rupture of the Si–N linkage upon OH⁻ attack on SiF3–NH2 (a molecular model of silicon nitride) in aqueous media, associative attack at 1 molar etchant, with 3 more water molecules included explicitly; ωB97M-V/SMD//B3LYP-D4 (remark: this method missed its lab check); G(INT4, adduct) − G(separated reactants) at 25 °C -66.4 kJ/mol; ΔG of TS5 (Si–N cleavage) vs. separated reactants at 25 °C -53.1 kJ/mol; free energy of the product complex with respect to the isolated reactants at 25 °C -106.5 kJ/mol
Cd adatom on freestanding h-BN monolayer with one missing hexagonal ring (six atoms); r2SCAN+rVV10 (remark: not checked against measurements; the atom falls into the opening, which then holds it; leaving the opening costs more); Eb for penetration through the sheet, from the landing site 0.00 eV
the aqueous cleavage of the Si-Cl bond of SiH2(SiH3)-Cl (a cluster model of silicon after a halogen's etch) by water (helped by HF), 3 further explicit waters, etchant at 1 mol/L, associative path; ωB97M-V/C-PCM//B3LYP-D4 (remark: this method missed its lab check; the change with temperature is unreliable; rough, as its top isn't a saddle); log10(k_Eyring/s⁻¹) per bond at 80 °C with 1 mol/L etchant 5.7
reaction Mo(PhEt)* → Mo* + PhEt* on Mo(110) precovered with 8.0 O per nm², 1.12 nm² cell, PhEt: ethylbenzene; harmonic transition-state theory on optB88-vdW//rev-vdW-DF2 (remark: the same calculation in rev-vdW-DF2 missed its lab check on clean surfaces' barriers; only an estimate, as no saddle converged); log10(k1/s⁻¹), forward step, T = 200 °C -6.5; log10(k1/s⁻¹), forward step, T = 300 °C -2.9; log10(k1/s⁻¹), forward step, T = 400 °C -0.3
tetragonal TiIr, r2SCAN-optimized geometry; DFT-r2SCAN (remark: the lattice has imaginary phonons at 295 K in one or more functionals); mean Fermi velocity vF 5.34 ×10⁵ m/s
α-quartz silica [P3221], Y dopant on a Si site, total magnetization (μB): 2 for q = +1, 1 for q = 0; DFT-HSE06 (remark: it has rearranged away from the named sites; the same atoms are lower as another defect; such energies were too low in their lab check); Eem for electron capture at q = +1 (vertical, if radiative) 4.98 eV; Franck-Condon photoionization energy for hole release from charge +1 2.84 eV
AlCl3 adspecies on the Al termination of CuAl2(001) (theta phase); rev-vdW-DF2; shortest adsorbate-surface Al-Al bond length 2.54 Å; shortest Cl–Al bond length between adsorbate and surface 2.41 Å; largest Al-Cl bond length inside the adsorbate 2.33 Å
amorphous Al2O3 surface bearing 7.2 OH groups per nm², reaction O-[C3H9Si]* + HfCl4 → O-HfCl3* + [C3H9Si]Cl at a full inhibitor layer of (dimethylamino)trimethylsilane (bound by SiMe3(NMe2) + H* → SiC3H9* + C2H7N; 2.7 per nm²), slab cell with a surface area of 1.11 nm²; HSE06-D3(BJ)//r2SCAN+rVV10 (remark: not checked against measurements; one patch of a glass that a learned potential made; the slab has a lower form); ΔETS (vs. separated reactants) 0.35 eV; transition-state energy relative to the adsorbed state 1.28 eV; reaction energy from the separated reactants to the adsorbed products -0.56 eV; ΔE_rxn (separated reactants → separated products) -0.92 eV
pseudomorphic W on clean MgO(100); r2SCAN+rVV10 (remark: this method missed its lab check on wetting); per-atom energy of deposited monolayer 1 relative to the unstrained bulk metal (negative if the film wets the substrate) 3.71 eV; layer 2 addition energy per atom, relative to the equilibrium bulk metal 0.09 eV; layer 3 addition energy per atom, relative to the equilibrium bulk metal 0.60 eV; formation energy of the first monolayer per unit area, from the bulk metal and the bare substrate 6.76 J/m2; adsorption energy per atom of the first monolayer, free-atom reference (positive = exothermic) 4.64 eV
bare Ir(111) surface, ordered monolayer of the thiol C18H38S (R-SH → RS* + ½ H2, R = octadecyl), 1-molecule cell, 3.93 molecules/nm²; r2SCAN+rVV10 on rev-vdW-DF2 geometries (remark: this kind of calculation missed its lab check; such changes were mostly too negative); coating-induced work function change -1.98 eV
rhodium [Fm-3m], under isotropic tensile stress; DFT-r2SCAN (remark: not checked against measurements; run without spin, though a magnetic state lies lower at the highest stress; approximate; only a few wavevectors were tested); soft-phonon-limited theoretical strength (true stress) 36.3 GPa; mean linear engineering strain at the first instability 8.8 %
amorphous In-Zn-O with In:Zn = 1:3, O atom (of a hydroxyl; neighbours Zn at 1.96 Å (which has 4 O), In at 2.08 Å (5 O); H at 0.976 Å; 0.98 Å from the defect) at interstitial H (charge -1; as a hydroxyl; nearest metals Zn at 2.4 Å, Zn at 2.4 Å, In at 2.5 Å, In at 2.6 Å and Zn at 3.4 Å); DFT-r2SCAN (remark: not checked against measurements; a learned potential made the glass; it may ionize in a larger cell; metals trap two of the electrons, and in HSE06 such forms are almost never as stable as charge +1; without the cell's charged background, about 0.2 eV higher per unit of positive charge; with the core hole its sign may differ); initial-state oxygen 1s core-electron binding energy minus its mean value in the film without defects 0.32 eV; change in the atom's initial-state O 1s binding energy on introducing the defect 0.24 eV
hydroxylated monoclinic HfO2(-111), with 2.3 terminal OH and 2.3 bridging OH per nm², surface O atom (bonded to 3 Hf, and to Si of the adsorbate; 1.3 Å below the adsorbate-free surface's top heavy atom) beside the adsorbed product of the step O-H* + Si(OEt)4 → O-Si(OEt)3* + EtOH, coverage 0.76 per nm²; r2SCAN on r2SCAN+rVV10 geometries (remark: the product may have lower forms); O Bader charge (ground state) -1.44 e; q_Bader(O) with the core hole (hole charge included) -0.87 e
porous methylated silica glass (SiCOH) containing two CH3 groups per three Si (modeled by Si27C18O45H54), one NH3 molecule, in one cell's bottleneck (nearest atom of the empty glass 1.75 Å from its center), at the TS, where the tightest contact is H···H at 2.25 Å; r2SCAN+rVV10 (remark: the glass is a bond-switching model; one of the path's saddles is unconfirmed, so the barrier may be too low); 7th highest harmonic vibrational wavenumber of the guest in the rigid glass 220 cm⁻¹; 8th highest harmonic vibrational wavenumber of the guest in the rigid glass 140 cm⁻¹; 9th highest harmonic vibrational wavenumber of the guest in the rigid glass 120 cm⁻¹; 10th highest harmonic vibrational wavenumber of the guest in the rigid glass 100 cm⁻¹; 11th highest harmonic vibrational wavenumber of the guest in the rigid glass 70 cm⁻¹
molybdenum disilicide [I4/mmm], random substitution of silicon by boron, concentration 9% on the silicon sublattice, 5.8 per 100 sites overall; DFT-PBEsol; density 6.37 g cm⁻³; relative volume difference from the pristine crystal with the same number of sites (uncertain by 0.5 percentage points or more) -2.4 %
wurtzite-phase AlN(0001) layer between two tungsten (110) contacts held at the same potential, 6 cation layers thick, bcc W strained to match the film, abrupt interfaces, single domain; PBEsol on r2SCAN+rVV10 geometries (remark: the same calculation in r2SCAN+rVV10 missed its lab check; the film is so thin that its interfaces distort its middle; includes any change in the interface's bonding); switching-induced shift of the electron injection barrier (P away from minus toward the electrode) -0.84 eV
zero-bias junction of FE Hf0.5Zr0.5O2(001) (Pca2_1) with Ti-terminated TiN(111) on both sides, 8 cation planes thick, ordered alloy, rock-salt TiN strained to fit the film, abrupt single-domain model, polarization counted from cubic fluorite, polarized from bottom to top, with one O vacancy between cation planes 5 and 6 from the bottom, on a site that is fourfold in the bulk, one per 79 Å², neutral cell; PBEsol on r2SCAN+rVV10 geometries (remark: not checked against measurements; the film became distorted at an interface); uncorrected vacancy formation energy referenced to O2 at 0 K 6.01 eV
Ge dangling bond backed by two Si and one Ge near the interface of SiO2 on relaxed Si0.75Ge0.25(001), 0.9 Å into the Si0.75Ge0.25 from interface 1, total charge 0, reaction: Ge• + H2 → Ge-H + H; RPBE (remark: one path at one site in one model; the released atom ends up bonded, not free; an end point may not be fully relaxed; the same calculation in HSE06 missed its lab check); initial-state energy, EIS, with the lone neutral dangling bond and H2 in the gas phase as the energy zero 0.21 eV; ETS − E(DB⁰) − E(H2, gas) 1.47 eV; final-state energy relative to the isolated neutral dangling bond and gas-phase H2 1.06 eV; reaction energy referenced to isolated reactants, with the products fully separated 1.51 eV
diplatinum silicide [I4/mmm], Pt self-interstitial; DFT-PBEsol (remark: the same calculation in r2SCAN missed its lab check on diffusion in compounds); activation energy for migration within the ab plane 1.05 eV; activation energy for diffusion in the basal plane (formation + migration), stoichiometric crystal at 300 °C 3.53 eV; Em along c 1.05 eV; defect formation energy plus migration barrier along the c axis, stoichiometric crystal at 300 °C 3.53 eV
vacuum-separated ZrO2 (-101) slab containing 8 cation layers and constructed from the monoclinic structure (space group P21/c), without adsorbed species; r2SCAN+rVV10 (remark: not checked against measurements; the k-mesh can miss a band edge); bulk-referenced electron affinity (average of the two surfaces) 2.53 eV
CH3C(CH3)C(CH3)CH3 on Ru(10-11); r2SCAN+rVV10//rev-vdW-DF2 (remark: the same calculation in rev-vdW-DF2 missed its lab check on binding energies); harmonic Gibbs free energy of adsorption at 10 Pa and 200 °C -0.46 eV; harmonic Gibbs free energy of adsorption at 10 Pa and 300 °C -0.16 eV; harmonic Gibbs free energy of adsorption at 10 Pa and 400 °C 0.13 eV
ZnF2 (110) surface, reaction Zn* + 2 F* + C2H6(g) → Zn vacancy + ZnF(C2H5)(g) + HF(g) at a top Zn atom (originally bonded to 5 F), A = 1.65 nm² per surface cell; ωB97M-V//r2SCAN+rVV10 (remark: r2SCAN+rVV10 missed its lab check on which materials etch); overall reaction energy, normalised to the number of atoms removed 4.55 eV
the reaction TiI* → Ti* + I* on Si-terminated C54-TiSi2(111); optB88-vdW//rev-vdW-DF2 (remark: the same calculation in rev-vdW-DF2 missed its lab check; the top lies below the separated reactants or products); activation barrier relative to the adsorbed reactant 0.87 eV
non-crystalline In–Ga–Zn oxide with [In]:[Ga]:[Zn] = 1:2:1, Zn atom (bonded to 3 O; to 4 O without the defect; 2.06 Å from the defect) at an O vacancy holding two H (charge +2; as one H on metal and a hydroxyl; the missing O was bonded to 1 Ga and 3 Zn; nearest metals Zn at 1.8 Å, Zn at 1.9 Å, Zn at 2.1 Å, Ga at 2.4 Å and In at 3.4 Å); LAK on r2SCAN geometries (remark: such values missed their lab check; a learned potential made the glass; the sign means little, as η is near 1); ⁶⁷Zn NQCC (C_Q) 40.6 MHz
underdense amorphous InGaZnO4 of density 5.53 g/cm³, Zn atom (bonded to 4 O at 1.86 to 2.06 Å), defect-free quenched configuration #6; DFT-r2SCAN (remark: such values missed their lab check; a learned potential made the glass); ⁶⁷Zn NQCC (C_Q) -23.7 MHz; electric-field-gradient (EFG) asymmetry η 0.59
hydrogen at the Σ17 (410)[001] symmetric tilt boundary in face-centered cubic copper, one impurity atom per 0.79 nm²; DFT-r2SCAN (remark: not checked against measurements); energy to move an interstitial solute from bulk Cu to the free surface, solute as found on cleavage (negative if bound) -0.67 eV
C_Al defect 2.1 Å beneath the Al/Co-terminated (110) surface of CoAl, relaxed C position: off-site; r2SCAN+rVV10 on rescaled rev-vdW-DF2 geometries (remark: the same calculation in rev-vdW-DF2 missed its lab check on pure metals; the slab may have a lower magnetic state); ΔEf(C_Al) vs. CH4(g) − 2 H2(g) and solid Al 4.47 eV; impurity segregation energy, E(this site) − E(same site type 4.1 Å deep) -1.04 eV
pristine anatase TiO2(101), ligand transfer O* + Hacac → O-H* + acac*, which hands acac to a top Ti atom (originally bonded to 5 O), A = 1.55 nm² per surface cell; r2SCAN+rVV10 (remark: not checked against measurements); adsorption energy before reaction (negative if bound) -1.33 eV; ΔE from the separated reactants to the product -1.53 eV
t-phase HfO2 (P42/nmc) with 3.12% Cd (cation-site basis) and 1.56% compensating O vacancies (O-site basis), unstressed, disorder represented by a single Hf31CdO63 quasirandom cell; DFT (LDA) (remark: the same calculation in r2SCAN+rVV10 missed its lab check); energy relative to the polar orthorhombic Pca2_1 phase 50.8 meV per formula unit
Si–N bond-breaking reaction between HF and Si(OH)2-NH in the Si3N4 model ring Si(OH)2NH(SiH2NH) under aqueous conditions, 3 extra explicit H2O, [etchant] = 1 M, associative alternative to the lowest pathway found; DLPNO-CCSD(T)/CBS//B3LYP-D4 plus ωB97M-V/SMD solvation (remark: this method missed its lab check; ωB97M-V's Si-N barriers are far below those from measured etch rates); maximum Gibbs energy rise from the reactants or any minimum to a later transition state at 25 °C 33.1 kJ/mol
reaction cyclo[CH(Si)CHCHCHCH]* → (Cp)* + Si* on Co/Si-terminated CoSi(100); rev-vdW-DF2 (remark: this method missed its lab check); activation barrier relative to the adsorbed reactant 0.34 eV
2×1-reconstructed Si(100) slab with both atoms of every dimer singly H-terminated, F atom (bonded to Si of the surface; one of 2 alike) of reacted NF3 (split into FN (on Si) and 2 × F (on Si)), adsorption density 0.85 nm⁻²; HSE06 ΔSCF on r2SCAN+rVV10 geometries (remark: not checked against measurements; other products may be lower); F 1s XPS chemical shift referenced to the F atom bonded to N in the free NF3 molecule -3.98 eV